Simulation summary

α-GaN, Ru-on-Ga substitution, charge +2, spin 1/2, about Cs symmetry, nucleus: Ga with 4 N at 1.92 to 2.07 Å, 3.19 Å from the atom with the most spin; DD-PBE0 on HSE06 geometries (remark: the isotropic part lacks core polarization); ⁶⁹Ga isotropic hyperfine coupling 38.0 MHz; ⁶⁹Ga anisotropic hyperfine parameter b (A∥ = a + 2b) 7.76 MHz
monoclinic Ga2O3, Be-on-Ga substitution, charge 0, spin 1/2, on the Ga site with 4 O at a mean 1.84 Å, about Cs symmetry, nucleus: Ga with 4 O at 1.83 to 1.88 Å, 4.38 Å from the atom with the most spin; r2SCAN on HSE06 geometries (remark: the isotropic part lacks core polarization; in a test radical the isotropic part was over 25% off the all-electron value); ⁶⁹Ga isotropic hyperfine coupling -3.36 MHz; ⁶⁹Ga anisotropic hyperfine parameter b (A∥ = a + 2b) 0.20 MHz